{"formula": "ordered Mg₀.₂₅Cd₀.₇₅O", "sg": "Pm3̄m", "xc": "r2SCAN+rVV10", "remark": "doubtful: it includes the strain energy of another functional's geometry", "MgO–CdO mixing energy (Fm3̄m endmembers as reference) [meV per atom]": 108.2}